Within r2SCAN+rVV10, the In3AlAs4 (100) surface (#215) is found to have an E_surf of 0.9 J m-2.

the NiPSe (100) surface (#60) (ISPIN = 1) was studied in r²SCAN, where its E_surf equals 0.1 J m-2.

the Y2ReIr3 (11-23) surface (#166) was studied in r²SCAN, where its E_surf equals 2.1 J m-2.

The (0001) surface of Zr2Fe3Pd (R-3m) was studied in r²SCAN, where its E_surf equals 2.3 J m-2.

Within r²SCAN, the TmV17B36 (11-21) surface (#191) is found to have an E_surf of 2.6 J m-2.

Within r²SCAN, the Na4Ag4GaAl7O16 (010) surface (#1) is found to have an E_surf of 1.3 J m-2.

Within r²SCAN, the (100) surface of Be2PN3 (Cmc21) is found to have an E_surf of 1.7 J m-2.

Within r²SCAN, the PdPbSn (111) surface (#64) (remark: perhaps lowered by a distortion) is found to have an E_surf of 0.5 J m-2.

The (110) surface of NiAl5O9 (Cc) was studied in r2SCAN+U (remark: may be polar), where its E_surf equals 1.9 J m-2.

Within r²SCAN, the Al2V4O9 (0001) surface (#165) is found to have an E_surf of 1.6 J m-2.

Within r2SCAN+rVV10, the Sr3Cl2F4 (103) surface (#129) is found to have an E_surf of 0.6 J m-2.

the CsTh2Te3 (001) surface (#123) was studied in r²SCAN, where its E_surf equals 0.3 J m-2.

the K2BaSiTe4 (101) surface (#121) was studied in r2SCAN+rVV10, where its E_surf equals 0.4 J m-2.

The (10-10) surface of Ba2Th3CSb3 (P63/mcm) was studied in r²SCAN, where its E_surf equals 0.6 J m-2.

Within r²SCAN, the Ba2Cu5Si2 (001) surface (#12) is found to have an E_surf of 0.6 J m-2.

Within r2SCAN+rVV10, the (010) surface of Co2GeSe (Pmn21) is found to have an E_surf of 1.2 J m-2.